Calculated properties

formula	space group	case	theory	result
Li3V5O10	P-1	(213) surface plane	r²SCAN+U	energy of adsorption Ead of H bound to an anion -0.27 eV
Sr3Ag8	Immm	-	DFT-r2SCAN	rigidity modulus 14 GPa; E-modulus 39 GPa
Hf3C2N	P-3m1	dilute Os solute	DFT-r2SCAN	Os solution enthalpy 2.34 eV; osmium solution energy E_sol at saturation 2.34 eV; misfit volume of Os -5.3 Å3
NaPdH2	P4/mmm	-	DFT-r2SCAN	formation energy -0.30 eV/atom
Lu3HgSn6	Cmmm	-	r²SCAN+rVV10	crystal density 9.85 g/cm^3; energy relative to competing phases 15 meV atom⁻¹; cohesive energy per atom 4.02 eV/atom; electronic DOS g(EF) 0.39 per eV per atom
SiO2	Ibam	N_O defect	the study of a defect (r²SCAN, along one configuration coordinate)	full width at half maximum of the defect emission at 300 K 0.89 eV; Huang-Rhys factor of the defect 13.5
ordered Hf0.875Zr0.125O2	Fm-3m	-	r²SCAN0	volume 10.7 A^3/atom
ThSiTe	I4/mmm	-	r²SCAN+rVV10	compression modulus 81 GPa